Simulation summary

- Mg3Y2Lu2Co2 [Pm]: GGA-PBEsol mean atomic volume 22.3 Å³/atom
- Ta5V3N8 [Amm2]: rVV10 density of states N(E) averaged over approximately E_F ± 0.4 eV 0.271 states/eV per atom